Calculated properties

DFT (PBEsol) run on CdZn2S2Te [#44], P_Te defect, 1 out of 5 (remark: doubtful: it relaxed to a cell whose proportions differ from the given one's by over 8%) finished: substitution energy E_sub = 0.80 eV